DFT results

1. underdense amorphous InGaZnO<sub>4</sub> of density 5.53 g/cm³, O atom (bonded to 1 In, 2 Ga and 1 Zn at 1.88 to 2.16 Å), no defects, quench #3: r2SCAN with semicore states (remark: such values missed their lab check; a learned potential made the glass) quadrupole coupling C_Q of ¹⁷O 2.25 MHz